cubic Y$_4$TeSe$_3$ [Pm$\bar{3}$m, #221] / r²SCAN+rVV10 / shortest Y–Se bond length: 2.93 Å / shortest Y–Te bond length: 2.93 Å
C13H14FeO5 [P-1] / r²SCAN+rVV10 / average Bader volume of Fe: 9.1 Å3 / average Bader volume of H: 6.5 Å3 / average Bader volume of C: 8.7 Å3 / average Bader volume of O: 18.5 Å3